{"compound": "In8Se5S3", "space_group": "P3m1", "method": "MACE-MPA-0+D3(BJ) (machine-learned potential)", "G_VRH [GPa]": 15.50, "Young's modulus (Voigt–Reuss–Hill average) [GPa]": 39.24, "elastic stiffness c11 [GPa]": 70.48, "elastic stiffness c12 [GPa]": 27.04, "elastic stiffness c13 [GPa]": 8.88, "elastic stiffness c33 [GPa]": 38.40}